Simulation summary

Within r2SCAN+rVV10, a bilayer of H-WSTe (S-W-Te from the bottom) on H-WSTe (Te-W-S from the bottom) in AbA AbA stacking (sites lettered from the bottom, anions in capitals) (remark: not checked against measurements) is found to have an energy relative to AbA BcB stacking of 82.23 meV per unit cell and an interlayer spacing between the facing atomic planes of 3.682 Å.